Computed values

| Formula | Space group | System | Theory | Remark | Result |
|---|---|---|---|---|---|
| c-Si | - | substitutional cadmium (CdSi), charge -1, spin 1/2, about Cs symmetry, nucleus: Si with 4 Si at 2.36 Å, 3.72 Å from the atom with the most spin, mean of 2 alike | PBEsol on HSE06 geometries | sensitive to the k-mesh | integrated spin magnetization in the atom's Voronoi volume 0.032 electrons |
| baddeleyite-type HfO<sub>2</sub> | - | fluorine–hydrogen complex (F<sub>O</sub>–H<sub>i</sub>), charge +1, spin 1/2, on the O site with 3 Hf at a mean 2.08 Å, about C1 symmetry, nucleus: Hf with 7 O at 2.05 to 2.24 Å, 3.34 Å from the atom with the most spin | HSE | this charge is never the stable one | integrated spin magnetization in the atom's Voronoi volume 0.030 electrons; s-projected spin magnetization within the atom's PAW sphere 0.001 electrons; integrated d spin density inside the atomic PAW sphere 0.029 electrons |
| 4H-SiC | P63mc | interstitial N, 4H polytype, charge +2, spin 1/2, about Cs symmetry, nucleus: C with 4 Si at 1.84 to 1.90 Å, 2.73 Å from the atom with the most spin, mean of 2 alike | r2SCAN on HSE06 geometries | - | integrated spin magnetization in the atom's Voronoi volume 0.025 electrons |
| β-Si<sub>3</sub>N<sub>4</sub> | P6<sub>3</sub>/m | interstitial tantalum atom (Ta<sub>i</sub>), charge -2, spin 1/2, about C1 symmetry, nucleus: Ta with 5 N at 2.39 to 2.69 Å and 3 Si at 2.46 to 2.70 Å, part of the defect and with the most spin | r2SCAN on HSE06 geometries | a lower, rearranged state exists | integrated spin magnetization in the atom's Voronoi volume 0.763 electrons |
| alpha-quartz SiO<sub>2</sub> | - | iridium-for-silicon substitution (IrSi), charge -3, spin 1, about C1 symmetry, nucleus: Ir with 4 O at 1.91 to 2.18 Å and 1 Si at 2.23 Å, part of the defect and with the most spin | DD-PBE0 on HSE06 geometries | the ground state is unsure | integrated spin magnetization in the atom's Voronoi volume 1.565 electrons |